Crystal; Space group; System; Theory; Remark; Result
Cs4BeAs2; R-3m, rhombohedral; -; GGA-PBEsol; doubtful; static εr 9.3
Sn2Cd6TeSSe6; Amm2, orthorhombic; -; r²SCAN; -; "electronic density of states near the Fermi level (within about 0.4 eV) 0.143 states/eV per atom; energy relative to the composition-weighted average of SnCd3SSe3 and SnCd3TeSe3 in their I4mm forms 0.337 meV per atom"
Tl2ZrBr6; R-3, rhombohedral; ultrathin sheet, 3 ML; HISS+SOC; -; electron affinity (EA) 3.68 eV
FeCoNi3 (11-20); R3m, rhombohedral; 8.6-Å-thick slab; GGA-PBEsol; -; "average nearest-neighbor distance ⟨dNN⟩ 2.382 angstrom; slab thickness between the outermost nuclei 7.385 angstrom; shortest interatomic distance 2.316 angstrom"
Sc2Pt3Al; R-3m, rhombohedral; neutral antisite Al on the Pt sublattice, supercell of 24 atoms; r2SCAN+rVV10; -; electronic density of states near the Fermi level (within about 0.4 eV) 0.495 states/eV per atom
LaPt2ZnSi; P4/nmm; Al substituting for Zn, 25% Al; GGA-PBEsol; -; electronic density of states near the Fermi level (within about 0.4 eV) 0.688 states/eV per atom
CaRh2; Fd-3m, cubic; neutral Rh vacancy, supercell of 24 atoms; r²SCAN; -; electronic density of states near the Fermi level (within about 0.4 eV) 0.891 states/eV per atom
ZrCd; P4/nmm, tetragonal; neutral Cd vacancy, supercell of 36 atoms; r²SCAN; -; "mean outward NN displacement Δr around the defect -0.028 angstrom; largest atomic shift in the host crystal 0.073 angstrom"
Sc2RhPd (110); P4/mmm, tetragonal; 6.8-Å-thick slab; GGA-PBEsol; -; E_vac − EF 3.91 eV
WMoIr3Co3; P-6m2, hexagonal; neutral Ir vacancy, supercell size: 24 atoms, reference: pure elements; r²SCAN; doubtful; formation enthalpy 3.34 eV
RhPd; -; (0001) film, about 9 Å thick ({0001} on the underlying hexagonal axes), with Au for the outermost Pd; HSE; -; calculated Eg 0.00 eV
MnGa4; R-3m, rhombohedral; substitutional Cu impurity at the Ga site, sublattice concentration 1/24; GGA-PBEsol; -; "cell parameter a 7.763 angstrom; unit-cell parameter c 4.792 angstrom; average nearest-neighbor distance at the 2-coordinate dopant site 2.458 angstrom; relative change in volume per atom -0.704 %"
YAlSi (10-10); P-62m, hexagonal; 6.0-Å-thick slab; GGA-PBEsol; -; E_vac − EF 3.09 eV
Sc2HfIn3; P4/mmm; (101) surface, 6.1 Å film; HSE; -; E_vac − EF 3.73 eV
SrBeAsH (11-20); P3m1, trigonal; 5.9-Å-thick slab; HSE; -; calculated minimum direct band gap 2.174 eV
SrCa2In2Ge; Cmcm, orthorhombic; neutral In vacancy, supercell size: 36 atoms, reference: pure elements; r²SCAN; -; formation enthalpy 1.52 eV
ZrSnSe2S2; P-4, tetragonal; neutral Sn vacancy (next to 4 Se), supercell size: 24 atoms, reference: pure elements; r²SCAN; -; formation enthalpy 2.73 eV
Hf2Ir2CoNiAlGa; I212121, orthorhombic; -; GGA-PBEsol; -; mean atomic volume 14.6 Å³/atom
HfCo2BGe; I4mm; -; GGA-PBEsol; doubtful: it relaxed to a cell whose proportions differ from the given one's by over 8%; electronic density of states near the Fermi level (within about 0.4 eV) 0.532 states/eV per atom
magnesium boron nitride; P4/mmm, tetragonal; substitutional Sb impurity at the B site, sublattice concentration 1/8; GGA-PBEsol; -; "total magnetization of the cell 2 μB; maximum local spin moment 0.138 μB"
NaCuZrS3; Cmcm, orthorhombic; substitutional Ag impurity at the Cu site, sublattice concentration 1/6; MS1; doubtful: it includes the strain energy of another functional's geometry; substitutional energy 0.87 eV
Cd4ZnSeTe4; Cm; neutral Cd vacancy (site 3 of 4), 30-atom cell; SCAN+rVV10; doubtful: the moment doesn't fit the electron count, so bands are partly filled on this k-mesh; "total magnetization of the cell 0.997 μB; maximum local spin moment 0.165 μB"
LiCaBi; Pnma, orthorhombic; -; rMS-RPBEl; -; calculated minimum direct band gap 0.638 eV
MgSnBi2; I-42d; (110) surface, 9.5 Å film; PBEsol+D3(BJ); doubtful: it includes the strain energy of another functional's geometry; surface energy γ 0.59 J/m²
Ta2VRh; P42/mmc; -; r²SCAN; -; electronic density of states near the Fermi level (within about 0.4 eV) 0.807 states/eV per atom
CuIrIn4; P4/mmm, tetragonal; -; DFT-LDA; -; mean atomic volume 20.2 Å³/atom
Fr2TaOCl5 (100); I4mm, tetragonal; 7.1-Å-thick slab; SOGGA; doubtful: it includes the strain energy of another functional's geometry; surface energy γ 0.07 J/m²
NaPdTl2F6; I4/mmm, tetragonal; -; PBEsol+DMFT; -; "largest paramagnetic-state d-shell local moment at long times 1.672 μB; highest instantaneous on-site magnetic moment of the d electrons 1.748 μB; mass enhancement factor 1.179"
TiIrO4 (110); I41md, tetragonal; 9.3-Å-thick slab; DFT-LDA; -; ionization potential 6.90 eV
2H-niobium disulfide; P63/mmc, hexagonal; substitutional Cl impurity at the S site, sublattice concentration 1/16; GFN1-xTB (tight binding); doubtful: it relaxed to a cell whose proportions differ from the given one's by over 8%; electronic density of states near the Fermi level (within about 0.4 eV) 0.919 states/eV per atom
CrNi2 (001); I4/mmm, tetragonal; 10.7-Å-thick slab; r2SCAN+rVV10; -; E_vac − EF 4.51 eV
HgZn2S3; R3, rhombohedral; neutral Zn vacancy (site 2 of 2), supercell size: 24 atoms, reference: pure elements; GGA-PBEsol; -; formation enthalpy 3.62 eV